First-principles data

r²SCAN run on RuAl (Pm-3m), Mg dissolved, rich limits from the elemental reference phases or the onset of spontaneous vacancy formation, neglecting secondary compound phases (remark: this method missed its lab check; this route is in doubt) finished: equilibrium activation energy Q for diffusion via Ru vacancies in the Ru-rich limit, measured from its lowest-energy site = 4.03 eV, Q (V_Al mechanism, equilibrium, Ru-rich, from the most stable site) = 5.61 eV, Q (V_Ru mechanism, equilibrium, Al-rich, from the most stable site) = 2.40 eV, equilibrium activation energy Q for diffusion via Al vacancies in the Al-rich limit, measured from its lowest-energy site = 9.67 eV